Calculated properties

## ordered Ga0.75Al0.25Sb (space group Amm2, #38), neutral Al vacancy (V_Al), relative to the pure elements, supercell of 32 atoms
DFT-PBEsol results
energy of formation: 2.00 eV

## Zr3NiCu2Al3 intermetallic (space group P31m, #157), neutral interstitial Cu (Cu_i), relative to the pure elements, supercell of 27 atoms
DFT-PBEsol results
energy of formation: 2.65 eV

## Rh4NiSi2 (rhodium nickel silicide) (space group R-3m, #166), (10-11) surface plane, thickness t = 10.3 Å
DFT-r2SCAN results
D(E) averaged from about 0.2 eV below to about 0.2 eV above E_F: 0.608 states/eV per atom
spin polarization ratio near the Fermi energy: -12.95 %
largest local spin magnetic moment μ_spin: 0.953 Bohr magnetons

## InAlPSb (space group Cc), (010) surface, 17.0 Å film
HISS+SOC results
calculated smallest direct gap: 2.018 eV

## TaMoN (tantalum molybdenum nitride) (space group P4/nmm, #129), Lu atom occupying a Ta lattice site (Lu_Ta), site fraction 1/8
DFT-HSE06 results
substitutional energy: -0.80 eV

## AgCdAlTe3 (space group Cm), (010) surface, 6.6 Å film
HISS+SOC results
E_vac − E_VBM: 5.89 eV

## MoRuGe (molybdenum ruthenium germanide), film, in (11-20) orientation,, film thickness ~8 Å, plane indexed on the ordered lattice, Co replacing the outermost Ru atoms
DFT-PBEsol results
D(E) averaged from about 0.2 eV below to about 0.2 eV above E_F: 0.698 states/eV per atom

## Pb2CdSn2S5 (lead cadmium tin sulfide) (space group R-3m, #166), (11-20) surface plane, thickness t = 4.1 Å
DFT-PBEsol results
surface energy σ: 0.20 J/m2